* clean Ru(0001) vs. amorphous HfO2 with 6.7 OH/nm², initial uptake of HfI4 after the inhibitor trimethoxy(propyl)silane (100 Pa; a full layer wherever it stays), at 10 Pa precursor: transition-state theory on optB88-vdW//r2SCAN+rVV10 (no better than guessing on published processes) (remark: r2SCAN+rVV10 missed its lab check on sticking probabilities; first steps on ideal surfaces, not a film's selectivity; one patch of a glass that a learned potential made; this approach missed its lab check on selectivity; uptake on Ru(0001) is rough) log10 uptake rate on Ru(0001) minus log10 uptake rate on HfO2 at 150 °C 10.8